First-principles data

(101) face of alpha-cristobalite SiO$_{2}$ carrying 4.9 hydroxyls per square nanometre as single silanols, C atom (in C2H6OSSb; bonded to 3 H and C) of the adsorbed product of the step O-Sb(OEt)2* + H2S → O-Sb(OEt)(SH)* + EtOH (earlier: Sb(OEt)3 binds at O-H and loses OEt as EtOH), coverage 0.61 × 10¹⁴ cm⁻² by PBEsol ΔSCF on r2SCAN+rVV10 geometries (remark: not checked against measurements; the product may have lower forms; less sure, as electrons probably drifted into a level that the hole pulls down) → core-level C 1s binding-energy shift (relative to C bonded to 3 H and C in gaseous Sb(OEt)3) -0.15 eV
bare monoclinic HfO2(-111), C atom (bonded to H, 2 C and Ru; one of 7 alike) of intact adsorbed Ru(EtCp)2, coverage 0.76 per nm² by PBEsol ΔSCF on r2SCAN+rVV10 geometries (remark: not checked against measurements) → core-level C 1s binding-energy shift (relative to C bonded to H, 2 C and Ru in gaseous Ru(EtCp)2, a mean over 7 such atoms) 0.13 eV
hydroxylated α-Al$_{2}$O$_{3}$(0001) surface with 15.3 bridging OH groups per nm², C atom (in a molecule with no bond to the surface; bonded to O and Ru; one of 3 alike) of intact adsorbed tricarbonyl(1,3-cyclohexadiene)ruthenium, coverage 0.73 × 10¹⁴ cm⁻² by PBEsol ΔSCF on r2SCAN+rVV10 geometries (remark: not checked against measurements; less sure, as electrons probably drifted into a level that the hole pulls down) → core-level C 1s binding-energy shift (relative to C bonded to O and Ru in gaseous Ru(chd)(CO)3) -0.94 eV